Computed values

With CCSD(T)//ωB97X-D3(BJ), we obtain for the gas-phase dissociation Ge(allyl)Cl3 → Ge(allyl)Cl2 + Cl (remark: not checked against measurements) a bond dissociation energy (BDE) at 0 K of 4.00 eV.

Calculations on bond scission in a free ZnCl(OAc) molecule to form ZnCl and OAc with CCSD(T)//ωB97X-D3(BJ) (remark: not checked against measurements) yield a bond dissociation energy (BDE) at 0 K of 4.65 eV.